With PBE, we obtain for a neutral Ti vacancy (site 1 of 2) in ordered TiSi₀.₅Ge₀.₅ in Pmmm (32-atom supercell, -1.2% in-plane biaxial strain, (100)-oriented in the ordered crystal's frame) a density of electronic states g(E) within roughly 0.4 eV on either side of the Fermi level of 0.689 states/eV per atom.
With PBEsol, we obtain for a W-for-Zr substitution in cubic zirconium nitride (1-in-16 replacement) (remark: doubtful) a density of electronic states g(E) within roughly 0.4 eV on either side of the Fermi level of 0.321 states/eV per atom.
With PBEsol, we obtain for a (100) film of InGaAlAs3 (about 8 Å thick ({100} on the underlying tetragonal axes), with P for the outermost As) a valence band maximum below the vacuum level of 5.22 eV.
Calculations on the (110) face of Ni₂TiW in P4/mmm (7.5 Å thick) with PBE yield a density of electronic states g(E) within roughly 0.2 eV on either side of the Fermi level of 1.173 states/eV per atom and a highest spin magnetic moment among all atomic sites of 0.001 Bohr magnetons.
With PBE, we obtain for neutral interstitial In in CuAl2-type AgIn₂ (24-site supercell) a largest host-atom relaxation distance of 1.106 angstrom.
Calculations on an O-for-N substitution (site 3 of 3) in ordered Hf₀.₆Zr₀.₄N in C2/m (6.67% O doping) with PBEsol yield a lattice parameter along the a axis of 10.64 angstrom, a lattice parameter b of 3.194 angstrom, a c-axis lattice parameter of 7.814 angstrom, an average of the 6 shortest interatomic distances from the doping site of 2.327 angstrom and a relative change in volume per atom of 0.089 %.
With PW91, we obtain for the (11-20) surface of Ga2AlP3 in P3m1 (5.7 Å film) a calculated band gap of 0.42 eV.
Calculations on the (10-10) surface of BaCl2 in P-62m (20.7 Å film) with PBEsol yield a valence band maximum below the vacuum level of 6.85 eV.
With HSE06@PBE, we obtain for the (001) surface of LuTaO4 in P2/c (7.9 Å film) a calculated band gap of 4.96 eV.
In the lab, ZrO2 (phase not stated) shows an electron affinity of 2.5 eV. Calculations on the (100) face of polar orthorhombic zirconia (5.3 Å thick) with HSE06 (remark: doubtful: the cells may differ in a second way, such as a distortion that only some of them made, so their differences needn't come from the stated change) yield an EA of 3.08 eV.
Calculations on Sc substituting for Hf in MoSi2-type Hf2Cu in I4/mmm (1 in 18) with SCAN yield a density of electronic states g(E) within roughly 0.4 eV on either side of the Fermi level of 0.578 states/eV per atom.
Calculations on a neutral Bi vacancy (site 2 of 3) in ordered BiOCl₀.₇₅Br₀.₂₅ in Amm2 (24-atom supercell, elemental reference states) with PBE (remark: doubtful) yield a formation enthalpy of 6.80 eV.
With rev-vdW-DF2, we obtain for the (001) surface of ZnTi4As4Se in I4/mmm (7.6 Å film) a density of electronic states g(E) within roughly 0.2 eV on either side of the Fermi level of 0.922 states/eV per atom.
Calculations on a neutral Sb-on-Pd antisite (4-fold site) in LaPd2Sb2 in P4/nmm (30-atom cell) with r²SCAN yield a density of electronic states g(E) within roughly 0.4 eV on either side of the Fermi level of 0.359 states/eV per atom.
With r2SCAN+rVV10, we obtain for KWO3 in Pm-3m a volume of 12.0 Å^3/atom.
With PBEsol, we obtain for the (001) face of CaF₄Zn in I4₁/a (5.5 Å thick) a surface energy of 0.47 J m-2.
With PBE+D3(BJ), we obtain for a neutral Pt vacancy in 1T-PtSe2 in P-3m1 (under -1.5% of biaxial strain in the (0001) plane, 27-atom cell) a density of electronic states g(E) within roughly 0.4 eV on either side of the Fermi level of 0.368 states/eV per atom.
With r²SCAN, we obtain for IrSeTe in Cm a crystal density of 10.09 g/cc, a mean nearest-neighbour distance of 2.551 angstrom, a lattice parameter along the a axis of 19.39 angstrom, a lattice parameter b of 3.904 angstrom, a c-axis lattice parameter of 5.202 angstrom and a conventional unit cell angle β of 90.16 °.
Calculations on a (100) thin film of silica (approx. thickness 8 Å, Se instead of the outermost O) with LDA yield a density of electronic states g(E) within roughly 0.2 eV on either side of the Fermi level of 0.086 states/eV per atom.
Calculations on the (010) face of Al₄Mg in P1̄ (4.7 Å thick) with PBEsol yield a mean nearest-neighbour distance of 2.785 angstrom, an extent of the slab's atomic coordinates along the surface normal of 3.773 angstrom and a shortest interatomic distance of 2.757 angstrom.
With LDA, we obtain for neutral Se on the Te site in Sc₂SeTe₂ in P6̄m2 (35-atom supercell, elemental reference states) (remark: doubtful: it includes the strain energy of another functional's geometry) a formation enthalpy of -0.34 eV.
With r²SCAN, we obtain for the (010) face of C₃Si₅ in Cm (4.8 Å thick) a density of electronic states g(E) within roughly 0.2 eV on either side of the Fermi level of 0.080 states/eV per atom.
With MACE-MPA-0 (machine-learned potential), we obtain for ordered ZrPtSi₀.₅Ge₁.₅ in Pmm2 (remark: doubtful: the cell and its end members may not have kept one structure) a mixing energy relative to ZrPtSi₂ and ZrPtGe₂ in the Pmma structure of 5.337 meV per atom.
With PBE, we obtain for the (101̄0) face of w-indium nitride (6.2 Å thick) a mean nearest-neighbour distance of 2.087 angstrom, an extent of the slab's atomic coordinates along the surface normal of 4.173 angstrom and a shortest interatomic distance of 2.063 angstrom.
Calculations on I substituting for S in Pt2STe2Se in P3m1 (1 in 4) with PET-OMat-S (machine-learned potential) (remark: doubtful: it includes the strain energy of another functional's geometry) yield a substitutional energy of 0.35 eV.
Calculations on an ultrathin sheet of ordered InSbS₁.₅Te₁.₅ in Cm (number of layers: 2) with PBE+D3(BJ) (remark: doubtful) yield a valence band maximum below the vacuum level of 5.11 eV.
Calculations on ordered In₀.₅Ga₀.₅Se₀.₅Te₀.₅ in R3m with PBE+D3(BJ) yield a volume of 29.2 Å^3/atom.
Calculations on the (112̄0) face of ordered Mg₀.₂Cd₀.₈Se in R3m (8.7 Å thick) with PET-OMat-S (machine-learned potential) yield a surface energy of 0.29 J m-2.
Calculations on N substituting for O (next to 2 Al and 2 Hf) in Al4HfTiO10 in Amm2 (10% N) with r²SCAN (remark: doubtful: two programs disagree under PBEsol) yield a highest spin magnetic moment among all atomic sites of 0.527 Bohr magnetons.
Calculations on a (110) thin film of BiNa (approximately 12 Å thick, {100} in cubic notation, with lithium replacing the outermost sodium) with RPBE (remark: doubtful) yield a density of electronic states g(E) within roughly 0.2 eV on either side of the Fermi level of 0.580 states/eV per atom.
With r2SCAN+D3(BJ), we obtain for Hf₂S₃Se₃Ti in Cm a mean interlayer spacing ⟨d⟩ of 5.992 angstrom.
With PBEsol, we obtain for a Pb-for-In substitution in indium antimonide-I (1-in-16 replacement) a lattice parameter along the a axis of 6.553 angstrom, an average of the 4 shortest interatomic distances from the doping site of 2.932 angstrom and a relative change in volume per atom of 1.258 %.